DFT results

4H-germanium, holes by r2SCAN + spin-orbit coupling (remark: The undoped crystal's own electrons and holes change the coefficient by 10 μV/K or more up to 10¹⁸ per cm³ at 300 K, up to 10¹⁹ at 600 K and up to 10²⁰ at 900 K, and the second set's often at heavier doping and lower temperature too. Those values, of which some even have their sign reversed, hang on the gap, and on giving electrons and holes the same relaxation time. r2SCAN usually makes a gap too narrow. HSE06 gives these bands a gap of 0.53 eV) -> maximum PF/τ at room temperature with a Seebeck coefficient of at least 100 μV/K in magnitude 3.1 ×10¹⁰ W/(m K² s), maximum PF/τ at 600 K with a Seebeck coefficient of at least 100 μV/K in magnitude 12 ×10¹⁰ W/(m K² s)
Sr₂Mn₂O₅ [Pbam], at 300 K by r2SCAN+U -> median free path of the heat carriers 20 nm, median group speed of heat-conducting phonon modes 3.4 km s⁻¹, thermal-conductivity-weighted median phonon lifetime 5.8 ps